r²SCAN gives ordered NiSi0.5Ge0.5 (Pmc2_1) (remark: doubtful: it includes the strain energy of another functional's geometry) a mixing energy relative to NiGe and NiSi in the Pnma structure of 19.71 meV atom⁻¹.